Calculations on an O atom (in C7H12NOZr; bonded to H and Zr, and to Hf of the surface) of the adsorbed product of the step O-Zr(C5H5)(NMe2)2* + H2O → O-Zr(C5H5)(NMe2)(OH)* + HNMe2 (earlier: ZrCp(NMe2)3 binds at O-H and loses NMe2 as HNMe2) on hydroxylated monoclinic HfO2(-111), with 2.3 terminal OH and 2.3 bridging OH per nm² (coverage 0.76 per nm²) with r2SCAN ΔSCF on r2SCAN+rVV10 geometries (remark: its lab check passed, but had no case like this; the product may have lower forms) yield an E_B(O 1s) (adsorbate-free surface E_vac = 0, calibrated to one experimental line) of 537.18 eV, a XPS chemical shift of O 1s from the substrate component of 1.98 eV, an initial-state part of BE(O 1s) − BE(substrate O 1s) of 1.00 eV and a final-state contribution to the O 1s core-level shift relative to the substrate peak of 0.98 eV.